Computed values

PBE run on SnGeO4 in P-421m, neutral Ge vacancy, 24-atom cell finished: net magnetic moment of the simulation cell (spin only) = 3.973 μ_B, largest atomic spin magnetic moment = 0.393 μ_B
r2SCAN run on alpha-quartz GeO2 in P3121, neutral Ge vacancy, 27-atom cell finished: net magnetic moment of the simulation cell (spin only) = 4 μ_B, largest atomic spin magnetic moment = 0.869 μ_B